According to HSEsol, Ca5Ag12CdTe12 (P-1) has an atomic volume of 26.5 Å³ per atom.